Simulation summary

We ran DFT-HSE06 on Ca substituting for In (site 2 of 2) in InSb-IV in Cmcm (16.7% Ca) and found that its density of states within about 0.4 eV of the Fermi energy is 0.285 states/eV per atom.
We ran Stillinger-Weber (force field) on Hg4ZnCd5S6Te4 in Cm and found that its bulk modulus B is 56 GPa.
When the (10-10) surface of IrCo in P-3m1 (4.6 Å film) is calculated with DFT-PBEsol, the average nearest-neighbor distance is 2.450 Å, the film thickness (nucleus to nucleus) is 2.850 Å and the shortest interatomic distance is 2.391 Å.
We ran DFT-PBEsol on the (110) facet of NpTe in Fm-3m (12.9 Å thick layer) (remark: doubtful) and found that its density of states within about 0.2 eV of the Fermi energy is 4.421 states/eV per atom and its near-EF spin polarization is 91.85 %.
When chromium on the germanium site in Ga2GeO5 in Pnnm (site fraction 1/4) is calculated with HSEsol, the calculated maximum bandgap in the neighbourhood of the Fermi energy is 3.870 eV, the calculated energy of the lowest unoccupied state relative to the highest occupied state is 3.870 eV, the total magnetization of the cell is 2 μ_B and the maximum local spin moment is 1.687 μ_B.
We ran DFT-HSE06 on the (001) facet of SrZn in Pnma (15.5 Å thick layer) and found that its vacuum work function is 2.70 eV.
We ran HISS on Sc2Ag3 in I4/mmm and found that its cell volume per atom is 19.5 A^3/atom.
When V2Cu in Fmmm is calculated with BEEF-vdW, the density of states within about 0.4 eV of the Fermi energy is 0.953 states/eV per atom.
When TaTiCo5Ru in Pmm2 is calculated with DFT-r2SCAN, the cell volume per atom is 12.0 A^3/atom.
When Ba2MgSn6 in P-3m1 is calculated with HISS, the calculated band-gap energy is 0.00 eV.
We ran r²SCAN+rVV10 on a neutral nitrogen monovacancy in K2NaAg3C6N6 in P-31m (supercell size: 36 atoms, reference: pure elements) and found that its formation enthalpy is 5.57 eV.
We ran r²SCAN+D3(BJ) on germanium on the molybdenum site in 2H-MoSe2 in P63/mmc (site fraction 1/8) (remark: doubtful: the moment doesn't fit the electron count, so bands are partly filled on this k-mesh) and found that its total magnetization of the cell is 1.022 μ_B and its maximum local spin moment is 0.254 μ_B.
When IrRh2Ni5 in I4/mmm is calculated with MACE-MPA-0 (machine-learned potential), the C44 is 147.5 GPa, the ν_VRH is 0.303, the aggregate compressional wave velocity VP is 5.708 km s⁻¹, the transverse elastic wave velocity in the polycrystal is 3.034 km s⁻¹ and the elastic Debye temperature θD is 436.2 K.
We ran DFT (LDA) on zirconium on the titanium site in delta′-Ti2N (site fraction 1/20) (remark: doubtful: it includes the strain energy of another functional's geometry) and found that its ΔE_sub is 0.44 eV.
When In4Al2P3Sb2As in R3 is calculated with DFT-r2SCAN, the theoretical density is 4.726 g/cm^3, the average nearest-neighbor distance is 2.555 Å, the unit cell dimension a is 7.312 Å, the c-axis lattice parameter is 21.05 Å, the average bond length from As to its 4 closest atoms is 2.578 Å and the average bond length from Sb to its 4 closest atoms is 2.726 Å.
When the (010) surface of Ti4Ni2P3 in Amm2 (16.1 Å film) is calculated with DFT-PBEsol (remark: doubtful: the smearing may have much effect on the result), the vacuum work function is 3.75 eV.
We ran WC on cubic perovskite SrFeO3 in Pm-3m and found that its density of states within about 0.4 eV of the Fermi energy is 0.233 states/eV per atom, its near-EF spin polarization is -30.46 % and its maximum local spin moment is 2.866 μ_B. Measurements on it find an ordered moment of 2.7 μB (perovskite, for Fe, 77 K, helical spin structure).
When the (100) facet of K3VO4 in I-42m (13.9 Å thick layer) is calculated with HISS, the calculated band-gap energy is 4.95 eV.
We ran DFT-r2SCAN on the (010) surface of CsRbAuP in Ama2 (7.6 Å film) and found that its vacuum work function is 1.67 eV.
When the (10-10) surface of GdPdAl in P-62m (18.5 Å film) is calculated with DFT-PBEsol, the vacuum work function is 2.94 eV.
When hafnium on the aluminum site in B2 NiAl in Pm-3m (with 3.12% hafnium) is calculated with DFT-r2SCAN, the density of states within about 0.4 eV of the Fermi energy is 0.427 states/eV per atom.
When the (0001) facet of HfGe2 in P6222 (16.3 Å thick layer) is calculated with DFT-HSE06, the calculated band-gap energy is 0.00 eV. As measured, bulk HfGe2 (Cmcm) has a band gap of 0 eV (a metal, no gap).
When Sr2Ti2AsSbOF2 in I4mm is calculated with DFT-r2SCAN, the density of states within about 0.2 eV of the Fermi energy is 0.409 states/eV per atom.
When Ta7Ni6 in R-3m is calculated with MACE-MPA-0 (machine-learned potential), the cell volume per atom is 14.6 A^3/atom.